DFT results

Compound & Space group & Functional & Result \\
\hline
orthorhombic K₂LiMnBr₅ & Cmc2₁ & r2SCAN+U+rVV10 & quadrupole coupling size (Mn) 6.35 MHz; highest NQR line (Mn) 1.75 MHz \\
monoclinic K₂Tl₂Te₂S & C2/m & r2SCAN+rVV10 & states at Fermi level with spin-orbit coupling 0.03 per eV per atom \\